Calculations on 1,3-dimethylimidazol-2-ylidene adsorbed on TiN(111), with a full layer of O in the places of the next N (coverage 1.08 per nm², intact) with r²SCAN+rVV10 (remark: an idealized termination; a bond of the surface opens) yield a shortest bond length between an C atom of the adsorbate and an Ti atom of the surface of 2.15 Å and a largest change in C-N bond length on adsorption of 0.015 Å.